[WC] vanadium(II) oxide (space group P4/nmm), (100)-oriented surface, 9.8 Å slab: workfunction = 3.14 eV
[DFT (PBEsol)] Pb2SrCaTe4 (space group P2/m): bulk modulus B = 41 GPa
[HISS] ReTe2, sheet: ionization potential (IP) = 5.26 eV
[DFT (PBEsol)] Ba9Ga4 (space group I4/m), (110)-oriented surface, 9.4 Å slab: workfunction = 2.29 eV
[optB86b-vdW] lanthanum monoantimonide (space group P4/mmm), (110)-oriented surface, 11.7 Å slab: surface energy per unit area = 0.87 J/m²
[LC-ωPBE] BaCoCuF6 (space group C2) (remark: doubtful): calculated max. energy gap near EF = 8.827 eV
[hybrid DFT (HSE06)] Co8RhTa3 (space group P2/m), Zr-on-Ta substitution (next to 10 Co and 2 Rh), 1 of 6 replaced: substitution energy E_sub = 0.08 eV
[hybrid DFT (HSE06)] Ge2Si2Y3 (space group C2/m), (001)-oriented surface, 13.4 Å slab: workfunction = 2.92 eV